1. baddeleyite (O2Zr), F–C defect pair (F_O–C_O), charge 0, spin 1/2, on the O site with 4 Zr at a mean 2.21 Å and the O site with 3 Zr at a mean 2.09 Å, about C1 symmetry, nucleus: Zr with 6 O at 2.08 to 2.26 Å and 1 C at 2.27 Å, 2.27 Å from the atom with the most spin: PBEsol on HSE06 geometries (remark: this charge is never the stable one) C_Q(⁹¹Zr) -21.9 MHz, Voronoi spin population of the atom 0.029 electrons